| Compound | Symmetry | System | Theory | Remark | Result |
|---|---|---|---|---|---|
| α-quartz silica | - | Ge_Si–O_i, charge -1, spin 1/2, about C1 symmetry, nucleus: O with 1 Si at 1.60 Å and 1 Ge at 1.76 Å, 2.65 Å from the atom with the most spin | HSE06 | - | isotropic ¹⁷O hyperfine coupling a 6.07 MHz; axial ¹⁷O hyperfine coupling b (A∥ = a + 2b) 0.33 MHz; quadrupole coupling eQVzz/h of ¹⁷O -6.53 MHz; field-gradient asymmetry η 0.16; net spin on the atom (in its Voronoi cell) -0.004 electrons; net s spin on the atom (in its PAW sphere) -0.001 electrons |
| monoclinic hafnium oxide | P2_1/c | C_i, charge +3, spin 1/2, about C1 symmetry, nucleus: O with 1 C at 1.39 Å and 3 Hf at 2.24 to 2.30 Å, 1.39 Å from the atom with the most spin | r2SCAN on HSE06 geometries | this charge is never the stable one; in a test radical the isotropic part was over 25% off the all-electron value | isotropic ¹⁷O hyperfine coupling a -29.4 MHz; axial ¹⁷O hyperfine coupling b (A∥ = a + 2b) -13.4 MHz |